Fe5B2P in I4/mcm, #140 | PBEsol | ρ(300 K) 60.0 micro-ohm cm
YPdZn in Pnma | r²SCAN | ρ(300 K) 27.0 micro-ohm cm
ordered Mg2IrGe0.5Si0.5 in P-6m2, #187 | PBEsol + SOC | ρ(300 K) 13.0 micro-ohm cm
AgLaSb2 in P4/nmm, #129 | r²SCAN | ρ(300 K) 30.0 micro-ohm cm